DFT results

| Compound | System | Theory | Remark | Energy relative to the same capacitor with a film that started polar [meV per formula unit] |
|---|---|---|---|---|
| short-circuited capacitor of monoclinic P21/c ZrO2 (001) between O-terminated RuO2(100) electrodes | 8 cation planes thick, clamped to the polar phase's lattice, twofold axis a along the polar phase's long axis, rutile RuO2 strained to fit the film, abrupt single-domain model | spin-polarized r2SCAN+rVV10 on geometries relaxed without spin | not checked against measurements; an electrode reconstructed; an energy is sensitive to spin; an electrode reconstructed in the reference capacitor; the film didn't stay polar in the reference capacitor | 38 |